First-principles data

NaMn3CrTe5 in Ama2, element: Na by DFT (r2SCAN) → field gradient Vzz at Na 0.07 10²¹ V/m², asymmetry η of the gradient at Na 0.10, quadrupole coupling of ²³Na 0.18 MHz, quadrupole resonance frequency of ²³Na 0.09 MHz